First-principles data

Al-doped monoclinic ZrO2 (P21/c) with Al on 6.25% of cation sites and charge-compensating vacancies on 1.56% of O sites, stress-free, one quasi-random Zr30Al2O63 cell by r2SCAN (remark: not checked against measurements) -> theoretical band gap (counting any defect levels) 4.2 eV
clean Ru(0001), HfI4 adsorbed on a full inhibitor layer of aniline (bound by aniline → C6H6N* + ½ H2; 1.9 per nm²), less one molecule per cell,, 1.57 nm² cell by r²SCAN+rVV10 (remark: not checked against measurements) -> non-dissociative adsorption energy (negative if bound) -5.26 eV
gaseous Ni(EtCp)(OH), name: (ethylcyclopentadienyl)(hydroxo)nickel by ωB97M-V//ωB97X-D3(BJ) -> weight of Ni-centered 3d orbitals in the relaxed anion's excess-electron orbital 73 %, weight of Ni-centered 4s orbitals in the relaxed anion's excess-electron orbital 13 %, weight of C-centered 2p orbitals in the relaxed anion's excess-electron orbital 10 %, RMS radius of the excess-electron orbital in the relaxed anion 1.4 Å
the gas-phase dissociative electron attachment e⁻ + TiCl3(OtBu) → TiCl2(OtBu) + Cl⁻ by ωB97M-V//ωB97X-D3(BJ) (remark: not checked against measurements) -> Eth (thermochemical, 0 K) 0.25 eV
an N vacancy near the interface of Si3N4 on the polar faces of GaN, 5.5 Å into the amorphous Si3N4 from interface 1, the Ga face, (0001), of GaN against Si3N4, at a site bonded to 3 Si by TASK (remark: one site in one model; a metastable level in HSE06; the defect moves or rebonds away from this site; the same calculation in HSE06 missed its lab check) -> (+1/0) charge transition level above the VBM of GaN 2.77 eV
gas-phase DEA pathway from SiF(NCO) to the fragment anion NCO⁻ and its neutral counterpart SiF by ωB97M-V//ωB97X-D3(BJ) (remark: not checked against measurements) -> Eth (thermochemical, 0 K) 1.49 eV
Σ29 (730)[001] symmetrical tilt grain boundary in face-centered cubic aluminum by PBEsol (remark: not checked against measurements) -> work of separation (W_sep) 1.79 J m-2
amorphous InGaZnO_x (In/Ga/Zn molar ratio 2/1/1), Ga atom (bonded to 4 O; 3.54 Å from the defect) at an O vacancy holding one H (charge -1; as H on metal; the missing O was bonded to 3 In and 1 Zn; nearest metals Ga at 1.6 Å, In at 1.7 Å, In at 2.4 Å, Zn at 3.0 Å and In at 3.6 Å) by r2SCAN (remark: not checked against measurements; a learned potential made the glass; metals trap two of the electrons, and in HSE06 such forms are almost never as stable as charge +1; without the cell's charged background, about 0.2 eV higher per unit of positive charge; with the core hole its sign may differ) -> Ga 1s binding energy shift in the initial-state approximation, relative to the Ga mean in the pristine film -0.40 eV, initial-state Ga 1s core-level binding energy shift relative to the same atom in the defect-free structure 0.00 eV
4H-SiC, point defect B_Si, on the hexagonal site of Si, net spin 1 μB at charge 0 and 0 μB at charge -1 by r2SCAN (remark: from an extrapolated curve; such values missed their lab check) -> Franck–Condon energy EFC in final charge state 0, from the ground-state geometry of initial charge state -1 0.49 eV, electron–phonon coupling strength (Huang–Rhys factor) in charge state 0, from the geometry of charge state -1 13
HfO2, polar orthorhombic Pca21 structure, O sublattice 1.56% vacant with no charge compensation, clamped to the polar phase's (001) plane at +2% biaxial strain, in its own lowest orientation, Hf32O63 cell by PBEsol (remark: not checked against measurements) -> shortest cell edge in the pseudocubic setting 4.952 Å, median of the three pseudocubic lattice parameters 5.117 Å, longest edge of the pseudocubic cell 5.331 Å
amorphous In-Ga-Zn oxide (In:Ga:Zn = 1:1:4), O atom (bonded to 2 In and 2 Zn at 2.01 to 2.18 Å), defect-free, quenched sample 2 by HSE06 on r²SCAN geometries (remark: such values missed their lab check; a learned potential made the glass) -> NQCC C_Q for ¹⁷O -2.97 MHz
amorphous oxide of In and Ga in the atomic ratio 3:1, H atom (neighbours In at 1.81 Å (which has 5 O), In at 2.07 Å (5 O); nearest O at 2.52 and 2.62 Å) at interstitial H (charge -1; as H on metal; nearest metals In at 1.8 Å, In at 2.1 Å, In at 3.1 Å, In at 3.5 Å and In at 3.7 Å) by LAK on r²SCAN geometries (remark: such values missed their lab check, which had only other elements; a learned potential made the glass; usually not the lowest form at this charge) -> ²H quadrupole coupling constant C_Q 0.055 MHz, quadrupolar asymmetry parameter ηQ 0.19